{"compound": "organosilicate glass (SiCOH) with CH3/Si = 2/3 (Si27C18O45H54 model)", "system": "reaction Si-CH3 + H2 → Si-H + CH4 of one molecule with one Si-CH3 bond, at one 1.84 Å bond picked for a low transition state, with the attacked Si bonded to 3 O and 1 C, and the leaving C to 3 H and 1 Si at angles of 110°, 111° and 112° to the bond", "method": "r2SCAN+rVV10", "remark": "the glass is a bond-switching model; other bonds change too", "ZPE correction to the TS energy (relative to the gas-phase molecule and the empty glass) [eV]": 0.13}
{"compound": "phosphorus-doped oxide (PSG) with 1 P per 8 Si (Si32P4O74 cell)", "system": "reaction P-O + NH3 → P-NH2 + H-O of one molecule with one P-O bond, at one 1.59 Å bond picked for a low transition state, with the attacked P bonded to 4 O, and the leaving O to 2 P at an angle of 132° to the bond", "method": "r2SCAN+rVV10", "remark": "the glass is a bond-switching model; the highest of 2 saddles; rough, as the saddle's unstable mode wasn't resolved; a higher saddle may lie on the way", "ZPE correction to the TS energy (relative to the gas-phase molecule and the empty glass) [eV]": 0.15}
{"compound": "TiO2 (amorphous)", "system": "reaction Ti-O + H2O → Ti-OH + H-O of one molecule with one Ti-O bond, at one 1.77 Å bond picked as typical, with the attacked Ti bonded to 6 O, and the leaving O to 2 Ti at an angle of 155° to the bond", "method": "r2SCAN+rVV10", "remark": "a learned potential made the glass; other bonds change too; rough, as the saddle's unstable mode wasn't resolved; the attacked bond doesn't fully break", "ZPE correction to the TS energy (relative to the gas-phase molecule and the empty glass) [eV]": 0.09}
{"compound": "Cu2O(100) with bridging OH at an areal density of 5.6/nm², standing in for copper's native oxide", "system": "reaction C2H3O2* + H2 → AcOH + H* at a full inhibitor layer of acetic acid (bound by AcOH + OH* → C2H3O2* + H2O; 5.6 per nm²), 1.43 nm² cell", "method": "r2SCAN+rVV10", "remark": "the reference surface relaxed to a lower form", "zero-point energy correction to the transition-state energy relative to the separated reactants [eV]": 0.12}
{"compound": "hydrogen-free silicon oxycarbide glass with 9 atomic percent carbon (simulated as Si42C10O64)", "system": "reaction Si-O + HCl → Si-Cl + H-O of one molecule with one Si-O bond, at one 1.65 Å bond picked for a low transition state, with the attacked Si bonded to 3 O and 1 C, and the leaving O to 2 Si at an angle of 92° to the bond", "method": "r2SCAN+rVV10", "remark": "the glass is a bond-switching model; the highest of 2 saddles", "ZPE correction to the TS energy (relative to the gas-phase molecule and the empty glass) [eV]": -0.01}
{"compound": "MgSiO3 (amorphous)", "system": "reaction Si-O + HF → Si-F + H-O of one molecule with one Si-O bond, at one 1.59 Å bond picked for a low transition state, with the attacked Si bonded to 4 O, and the leaving O to 1 Si and 2 Mg at angles of 90° and 135° to the bond", "method": "r2SCAN+rVV10", "remark": "a learned potential made the glass; other bonds change too; the highest of 2 saddles; the attacked bond doesn't fully break; counted from a lower form of the glass", "ZPE correction to the TS energy (relative to the gas-phase molecule and the empty glass) [eV]": 0.09}
{"compound": "HfO2 (amorphous)", "system": "reaction Hf-O + H2O → Hf-OH + H-O of one molecule with one Hf-O bond, at one 2.21 Å bond picked as typical, with the attacked Hf bonded to 6 O, and the leaving O to 4 Hf at angles of 92°, 97° and 121° to the bond", "method": "r2SCAN+rVV10", "remark": "a learned potential made the glass; other bonds change too; rough, as the saddle's unstable mode wasn't resolved", "ZPE correction to the TS energy (relative to the gas-phase molecule and the empty glass) [eV]": 0.06}
{"compound": "hydrogenated amorphous silicon carbonitride (SiCN:H) with 39% H (modelled as Si36N22C28H54)", "system": "reaction Si-C + HBr → Si-Br + H-C of one molecule with one Si-C bond, at one 1.92 Å bond picked for a low transition state, with the attacked Si bonded to 2 N and 2 C, and the leaving C to 1 H and 3 Si at angles of 93°, 102° and 146° to the bond", "method": "r2SCAN+rVV10", "remark": "the glass is a bond-switching model; the highest of 2 saddles", "ZPE correction to the TS energy (relative to the gas-phase molecule and the empty glass) [eV]": -0.04}
{"compound": "Si2N2O (amorphous)", "system": "reaction Si-O + H2O → Si-OH + H-O of one molecule with one Si-O bond, at one 1.61 Å bond picked as typical, with the attacked Si bonded to 3 O and 1 N, and the leaving O to 2 Si at an angle of 122° to the bond", "method": "r2SCAN+rVV10", "remark": "a learned potential made the glass; the attacked bond doesn't fully break", "ZPE correction to the TS energy (relative to the gas-phase molecule and the empty glass) [eV]": 0.04}
{"compound": "hydrogenated amorphous silicon, with 10% H (modelled as H12Si108)", "system": "reaction Si-Si + H2 → Si-H + H-Si of one molecule with one Si-Si bond, at one 2.34 Å bond picked for a low transition state, with the attacked Si bonded to 4 Si, and the leaving Si to 4 Si at angles of 93°, 104° and 139° to the bond", "method": "r2SCAN+rVV10", "remark": "a learned potential made the glass; other bonds change too; some cells of the glass have a lower form; the highest of 3 saddles; rough, as the saddle's unstable mode wasn't resolved", "ZPE correction to the TS energy (relative to the gas-phase molecule and the empty glass) [eV]": 0.03}
{"compound": "Si(111) with a full layer of H, one on each top Si atom", "system": "etch step (*Si)GeCl3 + H(g) → *Si• + GeHCl3(g) (H• breaking the last Ge-Si back bond, from the Ge side), 1.15 nm² cell", "method": "r2SCAN+rVV10", "remark": "the saddle covers only a later part of the step", "zero-point energy correction to the transition-state energy, relative to the separated reactants [eV]": 0.19}
{"compound": "β-Si3N4(0001) with 6.0 × 10¹⁴ NH2/cm² and 6.0 × 10¹⁴ NH/cm²", "system": "etch step (*N)2SiF2 + HF(g) + MeOH(g) → (*N)SiF3 + *NH + CH3OH(g) (HF breaking the Si-N back bond, with MeOH as the proton's relay; once the site has reacted with 1 HF; the site also has a dative bond to *NH2), 1.50 nm² cell", "method": "r2SCAN+rVV10", "ZPE correction to the transition-state energy relative to the separated reactants [eV]": 0.15, "zero-point vibrational energy (ZPVE) correction to the reaction energy, with reactants and products at infinite separation [eV]": 0.15}
{"compound": "amorphous SiBCN network in which 8% of the atoms are hydrogen (simulation cell Si28B24N54C8H10)", "system": "reaction B-N + NH3 → B-NH2 + H-N of one molecule with one B-N bond, at one 1.44 Å bond picked as typical, with the attacked B bonded to 2 N and 1 C, and the leaving N to 2 B and 1 Si at angles of 98° and 129° to the bond", "method": "r2SCAN+rVV10", "remark": "the glass is a bond-switching model; this glass's gap and easiest reactions may be those of defects; the attacked bond doesn't fully break", "ZPE correction to the TS energy (relative to the gas-phase molecule and the empty glass) [eV]": 0.03, "change in zero-point energy on reaction (from the free molecule and the empty glass) [eV]": 0.16}
{"compound": "clean germanium (001) surface with a 2×1 reconstruction", "system": "reaction AsH3(g) → AsH2* + H* (dissociative adsorption; AsH2 goes to the Ga atom and H to the Ge atom) at the two atoms of one dimer (bare Ge and bare Ga), 2.56 nm² cell", "method": "r2SCAN+rVV10", "zero-point energy correction to the transition-state energy relative to the separated reactants [eV]": -0.05, "zero-point energy correction to the reaction energy from the separated reactants to the product [eV]": 0.03}
{"compound": "α-cristobalite SiO2(101) with 4.9 F per nm²", "system": "etch step (*O)3SiF + Cl(g) → (*O)2SiClF + *O• (Cl• breaking the Si-O back bond, from the Si side), 1.63 nm² cell", "method": "r2SCAN+rVV10", "remark": "without the halogen atom's spin-orbit coupling", "ZPE correction to the transition-state energy relative to the separated reactants [eV]": -0.04, "ZPE correction to the reactant adsorption energy [eV]": 0.01, "ZPE correction to the reaction energy (separated reactants → product) [eV]": -0.02}
{"compound": "Ga2O3 (amorphous)", "system": "reaction Ga-O + H2O → Ga-OH + H-O of one molecule with one Ga-O bond, at one 1.79 Å bond picked for a low product, with the attacked Ga bonded to 4 O, and the leaving O to 2 Ga at an angle of 103° to the bond", "method": "r2SCAN+rVV10", "remark": "a learned potential made the glass; other bonds change too; the attacked bond doesn't fully break", "ZPE correction to the TS energy (relative to the gas-phase molecule and the empty glass) [eV]": -0.02, "change in zero-point energy on reaction (from the free molecule and the empty glass) [eV]": 0.11}